Relaxed structures from a DFT study of Ir on Al's site at the 1/2⟨110⟩ edge dislocation in Al (Fm-3m)

They can include metastable forms and reference structures, such as a clean host or a free molecule. Learned potentials proposed many of the starting structures, and made any amorphous part.

The defect in the dipole's cell (Al743Ir), relaxed in PBEsol with the first 506 atoms held:
744
Lattice="44.2214 0 0 0.0733 27.8419 2.4589 0 0 9.8355" pbc="T T T"
Al 5.705 1.381 0.748
Al 17.616 1.38 0.744
Al 8.663 1.494 0.717
Al 11.652 1.538 0.703
Al 14.649 1.497 0.713
Al 29.39 0.795 0.841
Al 26.454 0.918 0.82
Al 23.516 1.069 0.798
Al 44.054 1.094 0.795
Al 2.763 1.239 0.775
Al 20.571 1.227 0.774
Al 29.549 7.71 0.784
Al 32.38 7.662 0.786
Al 35.214 7.672 0.785
Al 38.047 7.735 0.78
Al 26.724 7.805 0.781
Al 40.875 7.838 0.775
Al 23.913 7.932 0.781
Al 43.688 7.966 0.775
Al 2.254 8.104 0.787
Al 21.132 8.079 0.795
Al 18.395 8.247 0.841
Al 4.997 8.258 0.827
Al 7.69 8.405 0.917
Al 15.707 8.394 0.939
Al 10.361 8.413 1.019
Al 13.035 8.398 1.031
Al 7.086 3.719 1.524
Al 16.238 3.718 1.517
Al 10.112 3.793 1.476
Al 13.195 3.79 1.47
Al 33.798 3.027 1.644
Al 27.994 3.139 1.628
Al 30.898 3.052 1.641
Al 36.697 3.073 1.636
Al 39.597 3.172 1.621
Al 25.085 3.265 1.61
Al 42.499 3.298 1.605
Al 1.188 3.435 1.587
Al 22.164 3.411 1.589
Al 4.118 3.578 1.564
Al 19.221 3.568 1.561
Al 30.992 10.008 1.591
Al 28.193 10.083 1.593
Al 25.406 10.202 1.598
Al 0.751 10.38 1.605
Al 22.637 10.352 1.61
Al 3.505 10.539 1.625
Al 19.889 10.521 1.634
Al 25.61 17.272 1.602
Al 22.864 17.443 1.628
Al 20.097 17.596 1.641
Al 6.101 17.719 1.649
Al 17.312 17.719 1.646
Al 8.904 17.8 1.65
Al 11.71 17.828 1.65
Al 14.514 17.8 1.649
Al 6.241 10.697 1.658
Al 17.155 10.689 1.668
Al 8.977 10.79 1.696
Al 11.7 10.8 1.716
Al 14.421 10.78 1.704
Al 11.655 6.036 2.095
Al 8.524 6.027 2.199
Al 14.783 6.018 2.173
Al 5.454 5.922 2.335
Al 17.883 5.912 2.322
Al 32.364 5.342 2.441
Al 29.497 5.393 2.436
Al 35.23 5.352 2.439
Al 38.097 5.42 2.431
Al 26.625 5.492 2.425
Al 40.967 5.527 2.42
Al 23.745 5.62 2.411
Al 43.842 5.652 2.407
Al 2.512 5.784 2.388
Al 20.845 5.761 2.386
Al 26.855 12.482 2.41
Al 24.095 12.63 2.425
Al 21.346 12.799 2.448
Al 24.37 19.717 2.442
Al 22.008 26.727 2.445
Al 4.394 26.88 2.424
Al 19.069 26.879 2.423
Al 7.321 27.003 2.404
Al 16.133 27.007 2.401
Al 4.802 12.976 2.467
Al 18.598 12.964 2.473
Al 7.563 13.094 2.491
Al 10.326 13.146 2.512
Al 13.083 13.143 2.515
Al 15.841 13.085 2.497
Al 21.592 19.866 2.459
Al 18.784 19.995 2.46
Al 7.463 20.091 2.46
Al 10.297 20.148 2.455
Al 13.13 20.15 2.454
Al 15.961 20.096 2.456
Al 27.911 26.417 2.5
Al 24.955 26.569 2.469
Al 22.045 1.147 3.245
Al 1.297 1.166 3.244
Al 4.233 1.311 3.221
Al 19.095 1.305 3.219
Al 7.181 1.444 3.191
Al 16.135 1.446 3.186
Al 10.153 1.526 3.166
Al 13.155 1.528 3.164
Al 30.964 7.679 3.245
Al 33.797 7.66 3.245
Al 36.631 7.697 3.241
Al 28.135 7.753 3.241
Al 39.463 7.782 3.236
Al 25.316 7.866 3.239
Al 42.284 7.9 3.233
Al 0.865 8.034 3.237
Al 22.517 8.003 3.244
Al 25.527 14.91 3.235
Al 30.859 0.752 3.307
Al 27.922 0.852 3.29
Al 24.986 0.992 3.268
Al 3.632 8.179 3.261
Al 19.757 8.16 3.271
Al 6.349 8.34 3.325
Al 17.047 8.333 3.343
Al 22.78 15.08 3.26
Al 20.027 15.244 3.281
Al 6.145 15.385 3.292
Al 17.263 15.379 3.293
Al 8.927 15.467 3.3
Al 11.709 15.494 3.305
Al 14.488 15.464 3.302
Al 26.151 21.96 3.344
Al 23.22 22.108 3.301
Al 20.329 22.245 3.282
Al 5.983 22.359 3.272
Al 8.851 22.444 3.263
Al 14.583 22.448 3.261
Al 17.453 22.364 3.269
Al 11.717 22.477 3.258
Al 9.027 8.428 3.433
Al 11.697 8.394 3.499
Al 14.37 8.41 3.452
Al 11.652 3.796 3.923
Al 2.65 3.506 4.036
Al 20.697 3.488 4.035
Al 17.735 3.647 4
Al 5.596 3.651 4.005
Al 8.59 3.769 3.958
Al 14.726 3.768 3.95
Al 32.348 3.03 4.102
Al 35.247 3.042 4.1
Al 29.447 3.089 4.094
Al 38.147 3.118 4.088
Al 26.541 3.199 4.078
Al 41.047 3.233 4.072
Al 23.627 3.337 4.059
Al 43.952 3.366 4.055
Al 29.592 10.04 4.051
Al 26.798 10.138 4.054
Al 24.019 10.274 4.062
Al 21.261 10.434 4.079
Al 2.13 10.458 4.072
Al 4.874 10.62 4.099
Al 18.521 10.609 4.109
Al 15.787 10.747 4.146
Al 7.609 10.757 4.136
Al 24.239 17.359 4.075
Al 21.483 17.522 4.095
Al 18.706 17.662 4.103
Al 7.502 17.765 4.108
Al 10.307 17.821 4.109
Al 13.113 17.821 4.108
Al 15.914 17.766 4.107
Al 24.828 24.307 4.126
Al 21.895 24.46 4.102
Al 4.472 24.598 4.084
Al 18.979 24.6 4.082
Al 7.372 24.71 4.068
Al 16.072 24.715 4.065
Al 10.271 24.779 4.057
Al 13.17 24.782 4.056
Al 10.341 10.801 4.169
Al 13.059 10.794 4.173
Al 10.096 6.039 4.586
Al 13.213 6.032 4.57
Al 6.968 5.985 4.738
Al 16.353 5.978 4.715
Al 19.376 5.836 4.822
Al 3.973 5.853 4.828
Al 11.724 27.094 4.846
Al 33.797 5.339 4.899
Al 28.062 5.438 4.89
Al 30.931 5.361 4.898
Al 36.663 5.38 4.894
Al 39.532 5.47 4.885
Al 25.187 5.554 4.878
Al 42.403 5.588 4.873
Al 1.063 5.718 4.858
Al 22.299 5.689 4.859
Al 28.239 12.423 4.863
Al 25.473 12.552 4.875
Al 22.72 12.714 4.894
Al 3.424 12.899 4.914
Al 19.973 12.884 4.919
Al 6.181 13.042 4.938
Al 17.221 13.032 4.944
Al 25.742 19.634 4.881
Al 22.986 19.793 4.912
Al 20.191 19.933 4.919
Al 6.047 20.046 4.921
Al 17.374 20.05 4.917
Al 8.88 20.126 4.916
Al 14.546 20.129 4.914
Al 11.713 20.156 4.913
Al 26.432 26.49 4.943
Al 23.481 26.648 4.915
Al 2.931 26.811 4.892
Al 20.538 26.804 4.893
Al 5.857 26.946 4.872
Al 17.601 26.947 4.871
Al 8.787 27.05 4.854
Al 14.664 27.054 4.852
Al 8.945 13.128 4.961
Al 14.462 13.121 4.967
Al 11.705 13.151 4.976
Al 8.663 1.494 5.635
Al 11.652 1.538 5.621
Al 14.649 1.497 5.631
Al 26.454 0.919 5.738
Al 23.516 1.069 5.716
Al 44.054 1.094 5.713
Al 2.763 1.239 5.692
Al 20.571 1.227 5.692
Al 5.705 1.381 5.666
Al 17.616 1.38 5.662
Al 29.549 7.71 5.702
Al 32.38 7.662 5.704
Al 35.214 7.672 5.702
Al 38.047 7.735 5.698
Al 26.724 7.805 5.698
Al 40.875 7.838 5.693
Al 23.913 7.932 5.698
Al 43.688 7.966 5.693
Al 2.254 8.104 5.704
Al 21.132 8.079 5.712
Al 4.997 8.258 5.745
Al 26.903 14.833 5.681
Al 24.154 14.994 5.707
Al 21.405 15.164 5.73
Al 4.758 15.325 5.746
Al 18.647 15.317 5.747
Al 21.772 22.178 5.749
Al 4.548 22.304 5.736
Al 18.89 22.308 5.734
Al 7.418 22.407 5.726
Al 16.018 22.412 5.723
Al 10.284 22.468 5.719
Al 13.15 22.47 5.718
Al 29.39 0.795 5.759
Al 18.395 8.247 5.759
Al 7.69 8.405 5.835
Al 7.536 15.433 5.756
Al 15.876 15.428 5.757
Al 10.318 15.488 5.762
Al 13.099 15.486 5.763
Al 24.678 22.036 5.776
Al 10.361 8.413 5.937
Al 13.035 8.397 5.948
Al 15.707 8.394 5.856
Al 7.086 3.719 6.442
Al 16.238 3.718 6.435
Al 10.112 3.792 6.393
Al 13.195 3.789 6.388
Al 27.994 3.139 6.546
Al 39.597 3.172 6.539
Al 25.085 3.265 6.528
Al 42.499 3.298 6.522
Al 1.188 3.435 6.505
Al 22.164 3.411 6.507
Al 4.118 3.578 6.481
Al 19.221 3.568 6.479
Al 30.992 10.008 6.509
Al 28.193 10.083 6.511
Al 25.406 10.202 6.516
Al 0.751 10.38 6.522
Al 22.637 10.352 6.528
Al 3.505 10.539 6.543
Al 25.61 17.272 6.52
Al 22.864 17.443 6.545
Al 20.435 24.532 6.55
Al 5.922 24.658 6.534
Al 17.525 24.662 6.532
Al 8.822 24.752 6.52
Al 11.72 24.79 6.514
Al 14.621 24.756 6.518
Al 33.798 3.027 6.561
Al 30.898 3.052 6.558
Al 36.697 3.073 6.554
Al 19.889 10.521 6.552
Al 6.241 10.697 6.576
Al 17.155 10.689 6.586
Al 8.977 10.79 6.614
Al 11.7 10.8 6.634
Al 14.421 10.78 6.622
Al 20.097 17.596 6.559
Al 6.101 17.719 6.567
Al 17.312 17.719 6.564
Al 8.904 17.8 6.567
Al 11.71 17.828 6.567
Al 14.514 17.8 6.566
Al 26.307 24.227 6.601
Al 23.359 24.385 6.572
Al 11.655 6.036 7.013
Al 8.525 6.027 7.116
Al 14.782 6.018 7.09
Al 17.883 5.912 7.24
Al 38.097 5.42 7.349
Al 26.625 5.492 7.343
Al 40.967 5.527 7.338
Al 23.745 5.62 7.328
Al 43.842 5.652 7.325
Al 2.512 5.784 7.306
Al 20.845 5.761 7.304
Al 5.454 5.922 7.253
Al 26.855 12.481 7.327
Al 24.095 12.63 7.343
Al 4.394 26.88 7.342
Al 19.069 26.879 7.341
Al 7.321 27.003 7.321
Al 16.133 27.007 7.319
Al 10.255 27.081 7.307
Al 13.195 27.084 7.307
Al 32.364 5.342 7.358
Al 29.497 5.393 7.354
Al 35.23 5.352 7.356
Al 21.346 12.799 7.365
Al 4.802 12.976 7.385
Al 18.598 12.964 7.391
Al 7.563 13.094 7.408
Al 10.326 13.146 7.43
Al 13.083 13.143 7.433
Al 15.841 13.085 7.415
Al 24.37 19.717 7.36
Al 21.592 19.866 7.376
Al 18.784 19.995 7.377
Al 7.463 20.091 7.377
Al 10.297 20.148 7.373
Al 13.13 20.15 7.372
Al 15.961 20.096 7.374
Al 27.911 26.417 7.418
Al 24.955 26.569 7.387
Al 22.008 26.727 7.363
Al 4.233 1.311 8.139
Al 19.095 1.305 8.136
Al 7.181 1.444 8.108
Al 16.135 1.446 8.104
Al 10.153 1.526 8.083
Al 13.154 1.528 8.081
Al 30.859 0.752 8.224
Al 27.922 0.852 8.207
Al 24.986 0.992 8.185
Al 22.045 1.147 8.163
Al 1.297 1.166 8.161
Al 30.964 7.68 8.162
Al 33.797 7.66 8.162
Al 36.631 7.697 8.159
Al 28.135 7.753 8.158
Al 39.463 7.782 8.153
Al 25.316 7.866 8.156
Al 42.284 7.9 8.15
Al 0.865 8.034 8.155
Al 22.518 8.003 8.161
Al 3.632 8.179 8.178
Al 19.757 8.159 8.188
Al 6.349 8.34 8.242
Al 25.527 14.91 8.153
Al 22.78 15.08 8.178
Al 20.027 15.244 8.198
Al 6.145 15.385 8.21
Al 17.263 15.379 8.211
Al 8.927 15.467 8.218
Al 11.709 15.494 8.223
Al 14.488 15.464 8.22
Al 23.22 22.108 8.219
Al 20.329 22.245 8.2
Al 5.983 22.359 8.19
Al 8.851 22.444 8.18
Al 14.583 22.448 8.178
Al 17.453 22.364 8.187
Al 11.717 22.477 8.176
Al 17.047 8.334 8.26
Al 26.151 21.96 8.262
Al 9.026 8.428 8.35
Al 11.697 8.394 8.416
Al 14.37 8.41 8.369
Al 11.652 3.796 8.841
Al 17.735 3.647 8.917
Al 5.597 3.651 8.922
Al 8.59 3.769 8.875
Al 14.726 3.768 8.867
Al 32.348 3.03 9.02
Al 35.247 3.042 9.017
Al 29.447 3.089 9.011
Al 38.147 3.118 9.005
Al 26.541 3.199 8.996
Al 41.047 3.233 8.989
Al 23.627 3.337 8.976
Al 43.952 3.366 8.972
Al 2.649 3.506 8.953
Al 20.697 3.488 8.953
Al 29.592 10.04 8.968
Al 26.798 10.138 8.971
Al 24.019 10.274 8.979
Al 21.261 10.434 8.996
Al 2.13 10.458 8.99
Al 4.874 10.62 9.017
Al 18.522 10.609 9.026
Al 24.239 17.359 8.993
Al 21.483 17.522 9.012
Al 18.706 17.662 9.021
Al 7.502 17.765 9.025
Al 10.307 17.821 9.026
Al 13.113 17.821 9.025
Al 15.914 17.766 9.024
Al 24.828 24.307 9.044
Al 21.895 24.46 9.019
Al 4.472 24.598 9.001
Al 18.979 24.6 8.999
Al 7.372 24.71 8.985
Al 16.072 24.715 8.983
Al 10.271 24.779 8.975
Al 13.17 24.782 8.974
Al 15.787 10.747 9.063
Al 7.609 10.757 9.053
Al 10.341 10.801 9.086
Al 13.059 10.794 9.09
Al 10.095 6.039 9.503
Al 13.213 6.032 9.488
Al 16.352 5.978 9.631
Al 19.376 5.836 9.739
Al 3.973 5.853 9.745
Al 6.968 5.985 9.654
Al 33.797 5.339 9.816
Al 28.062 5.438 9.807
Al 30.931 5.361 9.815
Al 36.663 5.38 9.811
Al 39.532 5.47 9.802
Al 25.187 5.554 9.795
Al 42.403 5.588 9.79
Al 1.063 5.718 9.775
Al 22.299 5.689 9.777
Al 28.239 12.423 9.78
Al 25.473 12.552 9.792
Al 22.72 12.714 9.812
Al 3.424 12.899 9.832
Al 19.973 12.884 9.837
Al 25.742 19.634 9.798
Al 22.986 19.793 9.829
Al 20.191 19.933 9.836
Al 6.047 20.046 9.838
Al 17.374 20.05 9.834
Al 8.88 20.126 9.833
Al 14.546 20.129 9.831
Al 11.713 20.156 9.83
Al 23.481 26.648 9.833
Al 2.931 26.811 9.81
Al 20.538 26.804 9.81
Al 5.857 26.946 9.79
Al 17.601 26.948 9.788
Al 8.787 27.05 9.771
Al 11.724 27.094 9.764
Al 14.664 27.054 9.77
Al 6.181 13.042 9.855
Al 17.221 13.032 9.861
Al 8.945 13.128 9.878
Al 14.462 13.122 9.884
Al 11.705 13.151 9.893
Al 26.432 26.49 9.86
Al 26.903 14.833 10.599
Al 24.154 14.994 10.624
Al 21.405 15.164 10.648
Al 7.418 22.407 10.643
Al 16.018 22.412 10.64
Al 10.284 22.468 10.636
Al 13.15 22.47 10.635
Al 4.758 15.325 10.664
Al 18.647 15.317 10.664
Al 7.536 15.433 10.673
Al 15.876 15.428 10.674
Al 10.318 15.488 10.68
Al 13.099 15.486 10.681
Al 24.677 22.036 10.693
Al 21.772 22.178 10.667
Al 4.548 22.304 10.654
Al 18.89 22.308 10.651
Al 17.525 24.662 11.449
Al 8.822 24.751 11.437
Al 11.72 24.79 11.431
Al 14.621 24.756 11.435
Al 26.307 24.227 11.519
Al 23.359 24.385 11.489
Al 20.435 24.532 11.468
Al 5.922 24.658 11.452
Al 10.255 27.081 12.225
Al 13.195 27.084 12.224
Al 35.273 0.732 0.847
Al 38.196 0.821 0.831
Al 41.119 0.943 0.811
Al 32.334 0.725 0.852
Al 31.093 17.035 1.536
Al 33.832 17.042 1.542
Al 33.797 9.992 1.59
Al 36.604 10.025 1.591
Al 39.403 10.11 1.592
Al 42.195 10.237 1.594
Al 28.351 17.112 1.57
Al 36.535 17.072 1.567
Al 39.247 17.18 1.588
Al 41.973 17.317 1.629
Al 0.523 17.46 1.635
Al 3.303 17.6 1.646
Al 32.494 19.421 2.211
Al 35.221 19.461 2.239
Ir 37.824 19.285 2.324
Al 29.806 19.41 2.3
Al 32.407 12.329 2.393
Al 35.191 12.334 2.4
Al 29.628 12.378 2.399
Al 37.968 12.422 2.404
Al 40.739 12.513 2.415
Al 43.51 12.657 2.425
Al 2.046 12.82 2.444
Al 27.11 19.547 2.393
Al 40.425 19.598 2.42
Al 1.467 26.74 2.442
Al 43.23 19.738 2.454
Al 1.808 19.869 2.464
Al 4.631 19.992 2.463
Al 30.88 26.311 2.526
Al 33.885 26.265 2.533
Al 36.868 26.297 2.518
Al 39.798 26.426 2.481
Al 42.756 26.595 2.463
Al 31.042 14.691 3.19
Al 33.797 14.667 3.184
Al 36.56 14.731 3.2
Al 28.282 14.771 3.211
Al 39.318 14.83 3.223
Al 42.083 14.928 3.245
Al 33.806 0.717 3.312
Al 36.736 0.769 3.301
Al 39.66 0.878 3.278
Al 42.586 1.018 3.26
Al 0.611 15.101 3.265
Al 3.372 15.256 3.281
Al 41.522 21.969 3.307
Al 0.229 22.115 3.295
Al 3.11 22.243 3.282
Al 38.515 21.687 3.37
Al 29.179 21.824 3.459
Al 32.294 21.783 3.594
Al 35.296 21.828 3.644
Al 32.394 9.992 4.049
Al 35.199 9.999 4.049
Al 38.004 10.06 4.047
Al 32.442 17.021 3.993
Al 35.141 17.01 4.009
Al 29.717 17.062 4.012
Al 37.886 17.121 3.995
Al 26.98 17.188 4.046
Al 40.804 10.167 4.051
Al 43.587 10.306 4.057
Al 40.657 17.183 4.073
Al 43.377 17.379 4.092
Al 1.914 17.534 4.1
Al 4.7 17.664 4.107
Al 39.903 24.144 4.127
Al 42.866 24.319 4.116
Al 1.567 24.467 4.098
Al 30.801 24.045 4.213
Al 36.955 24.004 4.179
Al 27.79 24.151 4.164
Al 33.83 24.05 4.25
Al 36.507 19.456 4.626
Al 31.144 19.403 4.707
Al 33.836 19.429 4.652
Al 39.147 19.429 4.814
Al 28.457 19.464 4.811
Al 31.016 12.346 4.855
Al 33.797 12.326 4.854
Al 36.579 12.356 4.856
Al 39.357 12.446 4.863
Al 42.128 12.581 4.879
Al 0.668 12.738 4.894
Al 41.841 19.644 4.889
Al 0.408 19.805 4.922
Al 3.218 19.933 4.923
Al 41.274 26.504 4.921
Al 44.219 26.664 4.909
Al 32.36 26.296 5.004
Al 35.384 26.278 4.989
Al 29.387 26.358 4.975
Al 38.335 26.369 4.959
Al 32.417 14.669 5.644
Al 41.124 0.948 5.728
Al 29.66 14.721 5.658
Al 35.178 14.674 5.652
Al 37.94 14.732 5.671
Al 40.702 14.854 5.7
Al 43.457 15.017 5.718
Al 1.991 15.18 5.733
Al 42.987 22.034 5.746
Al 1.673 22.181 5.746
Al 32.332 0.724 5.77
Al 35.272 0.733 5.768
Al 38.197 0.815 5.751
Al 27.645 21.884 5.848
Al 40.03 21.869 5.776
Al 30.754 21.791 6.003
Al 37.004 21.773 5.966
Al 33.826 21.776 6.112
Al 36.527 17.058 6.425
Al 33.797 9.989 6.507
Al 36.604 10.025 6.507
Al 39.405 10.111 6.508
Al 42.198 10.233 6.512
Al 31.083 17.031 6.459
Al 33.799 17.013 6.453
Al 28.346 17.111 6.487
Al 39.259 17.137 6.479
Al 41.999 17.299 6.545
Al 3.02 24.534 6.55
Al 0.529 17.458 6.557
Al 3.308 17.6 6.562
Al 29.293 24.083 6.644
Al 38.437 24.09 6.62
Al 41.392 24.241 6.57
Al 0.111 24.394 6.562
Al 32.331 24.027 6.711
Al 35.416 23.999 6.668
Al 32.471 19.413 7.136
Al 35.149 19.401 7.114
Al 29.794 19.411 7.219
Al 32.407 12.328 7.313
Al 35.188 12.33 7.316
Al 29.629 12.379 7.319
Al 37.969 12.396 7.322
Al 40.744 12.504 7.333
Al 43.508 12.662 7.345
Al 37.811 19.41 7.254
Al 27.105 19.546 7.311
Al 2.045 12.821 7.364
Al 40.496 19.579 7.357
Al 43.244 19.731 7.374
Al 1.818 19.868 7.381
Al 4.632 19.992 7.382
Al 36.861 26.31 7.44
Al 39.811 26.441 7.398
Al 42.751 26.591 7.37
Al 1.465 26.738 7.357
Al 30.875 26.311 7.454
Al 33.883 26.267 7.459
Al 31.04 14.693 8.109
Al 33.796 14.663 8.099
Al 36.558 14.69 8.117
Al 28.28 14.771 8.128
Al 39.327 14.779 8.146
Al 33.799 0.718 8.229
Al 36.735 0.771 8.221
Al 39.66 0.88 8.198
Al 42.588 1.021 8.18
Al 42.076 14.947 8.167
Al 0.609 15.107 8.186
Al 3.372 15.256 8.198
Al 41.565 21.987 8.209
Al 0.236 22.117 8.205
Al 3.114 22.244 8.2
Al 38.573 21.82 8.34
Al 29.177 21.827 8.372
Al 35.494 21.719 8.527
Al 32.329 21.769 8.544
Al 32.461 17.025 8.917
Al 35.176 16.999 8.921
Al 37.9 17.043 8.895
Al 29.72 17.061 8.93
Al 32.394 9.992 8.967
Al 35.201 10.004 8.968
Al 38.005 10.062 8.967
Al 40.802 10.172 8.97
Al 43.587 10.306 8.975
Al 26.981 17.186 8.964
Al 40.604 17.236 8.997
Al 43.352 17.392 9.018
Al 1.912 17.532 9.018
Al 4.7 17.664 9.025
Al 39.931 24.178 9.05
Al 42.876 24.334 9.024
Al 1.57 24.469 9.016
Al 30.802 24.035 9.134
Al 36.941 24.026 9.114
Al 27.791 24.153 9.08
Al 33.911 23.989 9.157
Al 31.147 19.402 9.627
Al 33.841 19.418 9.586
Al 36.498 19.299 9.674
Al 28.459 19.464 9.728
Al 31.018 12.35 9.774
Al 33.798 12.327 9.773
Al 36.582 12.362 9.779
Al 39.353 12.45 9.789
Al 42.126 12.586 9.797
Al 0.666 12.742 9.812
Al 39.105 19.529 9.837
Al 41.831 19.678 9.833
Al 0.405 19.802 9.836
Al 3.217 19.932 9.842
Al 41.285 26.517 9.847
Al 44.223 26.668 9.825
Al 32.382 26.272 9.911
Al 35.378 26.28 9.913
Al 29.39 26.356 9.894
Al 38.337 26.363 9.885
Al 29.661 14.723 10.576
Al 32.423 14.68 10.562
Al 35.176 14.669 10.569
Al 37.939 14.776 10.601
Al 40.702 14.858 10.614
Al 43.452 15.028 10.633
Al 1.992 15.18 10.651
Al 40.149 21.936 10.689
Al 43.024 22.058 10.67
Al 1.675 22.179 10.663
Al 27.645 21.885 10.764
Al 37.068 21.638 10.906
Al 30.739 21.789 10.915
Al 33.892 21.763 11
Al 38.425 24.016 11.538
Al 41.413 24.262 11.507
Al 0.111 24.4 11.482
Al 3.02 24.534 11.468
Al 32.338 24.015 11.602
Al 35.449 23.98 11.596
Al 29.287 24.086 11.566
